First-principles data

Ta8Ti in I4/mmm
functional: r2SCAN+SOC
density of states N(E) averaged over approximately E_F ± 0.2 eV: 1.484 states/eV per atom

In2AlNAs2 in P3m1
functional: PET-MAD-S 1.6 (machine-learned potential)
K_0: 76 GPa